MACE-MPA-0 (machine-learned potential) gives a MoNNb(11-20) slab (space group P3m1, No. 156) (d_slab = 4.6 Å) a surface energy σ of 2.09 J m-2.
AM05 predicts that an Au_Pd center (12-fold site) in AgPd5Si (space group P4/mmm, No. 123) (on 1 of 20 sublattice sites) has a mean density of states in a window of roughly ±0.4 eV centred on EF of 0.520 states/eV per atom.
r2SCAN predicts that a V_N^0 center (site 1 of 3) in In4N3P (space group Pm, No. 6) (32-atom supercell) has a mean outward displacement of first-shell atoms from the defect site of -0.006 Å and a maximum host-atom displacement Δr_max of 0.518 Å.
r²SCAN+rVV10 gives CaSi2O5 (space group P-1) a theoretical largest energy gap near the Fermi level of 5.888 eV and a theoretical HOMO-LUMO gap of 5.888 eV.
PBEsol predicts that a Ge_Ga center (site 1 of 2) in GaO6Sc3 (space group R-3, No. 148) (on 1 of 4 sublattice sites) has a theoretical largest energy gap near the Fermi level of 4.276 eV and a theoretical HOMO-LUMO gap of 0.000 eV.
EV93 gives a Rh_Pd^0 center in Pd2Rh5Ru (space group I4/mmm, No. 139) (32-atom supercell) a mean density of states in a window of roughly ±0.4 eV centred on EF of 1.339 states/eV per atom.
HSE06 predicts that a neutral Hf-on-Cu antisite (site 4 of 4) in HfCu8In3 (space group P3m1) (36-atom cell) has a mean density of states in a window of roughly ±0.4 eV centred on EF of 0.315 states/eV per atom.
HSE06 gives the (001) surface of Sc2MoO6 (space group P42/mnm) (9.3 Å film) a valence band maximum below the vacuum level of 5.41 eV.
r2SCAN gives a slab model of the (110) surface of Fe4NiPt (thickness ≈ 8 Å, indices referred to the ordered cell, Ru substituted for the outermost Fe) a magnetic moment per atom of 1.26 Bohr magnetons per atom.
rVV10 gives a sheet of LiSO3F (space group C2/m) (1 layer) a formation enthalpy of -1.82 eV/atom.
SevenNet-l3i5 (machine-learned potential) gives the (100) surface of Rb2KTcO4 (space group I-4) (6.3 Å film) a surface energy σ of 0.12 J m-2.
r²SCAN+SOC predicts that an Ag3Te(0001) slab (space group P63/mmc, No. 194) (d_slab = 9.5 Å) has a theoretical band gap of 0.00 eV.
vdW-DF2 gives a (010) film of Ru2Si (about 8 Å thick, with W for the outermost Ru) a WF of 4.99 eV.
r²SCAN+SOC gives a La3Sb(311) slab (space group Pm-3m, No. 221) (d_slab = 8.9 Å) a mean density of states in a window of roughly ±0.2 eV centred on EF of 1.211 states/eV per atom.
r2SCAN predicts that FeMn2Ni4Pd4Pt (space group P1, No. 1) has an atomic volume of 13.2 Å³ per atom.
r²SCAN+SOC predicts that a neutral Al vacancy (4-fold site) in Hf2TiRh2NiAl3 (space group Amm2) (27-atom cell, from the pure elements) (remark: doubtful: it includes the strain energy of another functional's geometry) has a formation energy E_f of 3.03 eV.
PBEsol predicts that a CaPZn(110) slab (space group C2/m, No. 12) (d_slab = 11.2 Å) has a surface energy σ of 1.14 J m-2.
HSE06 predicts that Mg3Zn3S4Te2 (space group P3m1) has a theoretical largest energy gap near the Fermi level of 1.112 eV and a theoretical HOMO-LUMO gap of 1.112 eV.
HSE12s gives Ge6NbVZr (space group P2, No. 3) a mean density of states in a window of roughly ±0.4 eV centred on EF of 0.263 states/eV per atom and a mixing energy relative to Zr2VGe6 and Nb2VGe6 in the C222 structure of -4.742 meV per atom.
PBEsol predicts that a Pb2SrTe3(11-20) slab (space group P-3m1, No. 164) (d_slab = 9.2 Å) has a valence band maximum below the vacuum level of 4.64 eV.
CHGNet 0.3.0 (machine-learned potential) predicts that an O6Ta2V(010) slab (space group C2/m, No. 12) (d_slab = 7.4 Å) has a surface energy σ of 0.63 J m-2.
PBEsol gives MnSn (space group P6/mmm, No. 191) a magnetic moment per atom of 1.06 Bohr magnetons per atom.
r2SCAN gives Pb substituting for As in Cu5SnAs (space group P4/mmm) (1 in 4) a substitution energy E_sub of 1.28 eV.
r²SCAN+D4 gives a Ba2OP2Sr2(100) slab (space group I4/mmm, No. 139) (d_slab = 4.8 Å) a valence band maximum below the vacuum level of 2.29 eV.